formula  space group  system  method  remark  result
intermetallic LaPt2Zn2  P4/mmm, tetragonal  neutral La-site vacancy (VLa), 30-atom cell, from the pure elements  HSE06  doubtful: it includes the strain energy of another functional's geometry  defect formation energy 4.5 eV
Ba2AlTe4 (barium aluminum telluride)  P21/m, monoclinic  neutral Ba-site vacancy (VBa) (8-fold site), 28-atom cell, from the pure elements  vdW-DF3-opt2  doubtful: it includes the strain energy of another functional's geometry  defect formation energy 5.5 eV
In2AlAsSb2  P1, triclinic  -  HSE12  -  onset of strong absorption (10 per μm) 2.123 eV; reflectance at 589 nm 36.10 %; extinction coefficient at 589 nm 0.454; refractive index at 193 nm 1.149; extinction coefficient at 193 nm 2.591
CoAl6Si2  P31m  Ni substituting for Si, 1 in 12  BLYP  doubtful: it includes the strain energy of another functional's geometry  substitution energy -1.7 eV
Zr3Se2 (zirconium selenide)  I4/mmm, tetragonal  C replacing Se (CSe), 10% C  HISS  -  density of states within about 0.4 eV of the Fermi level 0.313 states/eV per atom
intermetallic Ta3NbV  C2/m, monoclinic  W replacing Ta (W_{Ta}) (next to 2 Nb, 8 Ta and 4 V), 16.7% W  vdW-DF2  -  density of states within about 0.4 eV of the Fermi level 1.318 states/eV per atom
tetrataenite (NiFe)  -  In replacing Fe (InFe), 1 in 16  r²SCAN  -  substitution energy 0.8 eV
lithium niobate-type ZnGeO3  -  Na replacing Zn (NaZn), 1 in 8  r²SCAN  -  lattice constant a 5.029 Å; lattice constant c 13.06 Å; mean distance from the doped site to its 3 nearest neighbours 2.115 Å; change in volume per atom 0.596 %
ZrNb3N4 (zirconium niobium nitride)  P-6m2, hexagonal  (11-20) surface plane, 6.0 Å film  r²SCAN  -  calculated band gap 0.0 eV
ZrSnO4  I-4m2  (100) surface, 4.0 Å film  HISS+SOC  -  ionization energy 9.4 eV
Zn8SSe7  Cm, monoclinic  neutral Se-site vacancy (VSe) (site 3 of 5), 32-atom cell, from the pure elements  r²SCAN  -  defect formation energy 3.9 eV
intermetallic Y2Au3AgGa4  P-4m2, tetragonal  neutral native Y interstitial (Y_{i}), 30-atom cell  r²SCAN  -  largest shift of a host atom 2.426 Å
Hf2TiCrN4  I-4m2  -  PBEsol+DMFT  -  largest lasting moment of a d shell in the paramagnet 2.764 μB; largest instantaneous moment of a d shell 3.073 μB
CaPd3Ti4O12 (calcium palladium titanium oxide)  Im-3, cubic  Sb replacing Ti (SbTi), 1 in 8  PBEsol+U  -  calculated widest gap near the Fermi level 0.706 eV; calculated gap between filled and empty levels 0.000 eV
Zr6FeAs2  P-62m  -  PBEsol+DMFT  -  largest lasting moment of a d shell in the paramagnet 0.342 μB; largest instantaneous moment of a d shell 1.793 μB
Ge4SSe3  Cmc21, orthorhombic  2D slab, 2 layers  HSE06  doubtful  ionization energy 5.0 eV